Computed values

transition state of the gas-phase protolysis ScCp3 + N2H4 → Sc(NH2NH)Cp2 + CpH, step 1 of 2 along the singlet reaction coordinate
functional: ωB97X-D3(BJ)
scandium–carbon distance for the bond that the reaction cleaves: 3.86 Å
Mayer bond order of the Sc–C bond broken in the reaction: 0.12
hydrogen–nitrogen distance for the bond that the reaction cleaves: 1.04 Å
Mayer bond order of the H–N bond broken in the reaction: 0.86
d(Sc–N) for the bond formed by the reaction: 2.13 Å
Sc-N Mayer bond order (bond formed by the reaction): 0.96

gas-phase ligand exchange Sc(MeCp)3 + Al(CH3)3 → Sc(MeCp)2(CH3) + Al(MeCp)(CH3)2
functional: ωB97X-D3(BJ)
distance between the newly bonded Sc and C atoms in the first product: 2.22 Å
Mayer bond order of the new Sc-C bond in the first product: 1.02
net atomic charge of Sc in the first product by Hirshfeld partitioning: 0.45 e
length of the newly formed Al–C bond in the second product: 2.25 Å
Mayer bond order of the new Al-C bond in the second product: 1.84
Hirshfeld partial charge q(Al) in the second product: 0.49 e